Calculated properties

Crystal & Space group & Theory & Magnitude of the Ca quadrupole coupling constant [MHz] & Highest ν$_{NQR}$(Ca) [MHz] \\
\hline
Ba2Ca2Ga3 & C2/m & DFT (r2SCAN) & 2.91 & 0.623 \\